First-principles data

Calculations on LiGa<sub>2</sub>AsS<sub>2</sub> (I-4m2, No. 119) with DFT (r2SCAN) yield an E<sub>form</sub> of -0.91 eV per atom.